DFT results

1. TiN in Fm-3m, Sb on N's site: r²SCAN (remark: not checked against measurements) solution energy of Sb relative to bulk Sb and N2 11.36 eV
2. MoSi2 in I4/mmm, interstitial Co: RPBE on r2SCAN geometries (remark: not checked against measurements; may not be converged with the cell's size) dissolution energy of Co, referenced to bulk Co 2.09 eV